Computed values

[DFT-r2SCAN] hydrogen interstitial in a-InGaZnO4, total charge 0, r(H–Zn)₁ = 1.70 Å, r(H–Zn)₂ = 1.73 Å, r(H···O) = 2.63 Å to the nearest O (remark: a learned potential made the glass): Bader charge on H = -0.30 e